{"formula": "monoclinic ZrO₂", "sg": "P2₁/c", "case": "substitutional Mg impurity at the Zr site next to a substitutional F impurity at the O site, charge 0, spin 1/2, on the O site with 3 Zr at a mean 2.09 Å, about C1 symmetry, nucleus: Zr with 7 O at 2.03 to 2.26 Å, 2.2 Å from the atom with the most spin", "xc": "HSE06", "remark": "this charge is never the stable one; the isotropic part lacks core polarization", "anisotropic component (A∥ − A_iso)/2 of the ⁹¹Zr hyperfine tensor [MHz]": 0.63}
{"formula": "HfZrO4", "sg": "Pc", "case": "Sc on Hf's site next to Sc on Hf's site, polar orthorhombic phase, Hf and Zr in alternate (001) planes, charge -1, spin 1/2, about C1 symmetry, nucleus: Zr with 7 O at 2.04 to 2.25 Å, 2.25 Å from the atom with the most spin", "xc": "r2SCAN on HSE06 geometries", "remark": "this charge is never the stable one; the isotropic part lacks core polarization; in a test radical the isotropic part was over 25% off the all-electron value", "anisotropic component (A∥ − A_iso)/2 of the ⁹¹Zr hyperfine tensor [MHz]": 0.31}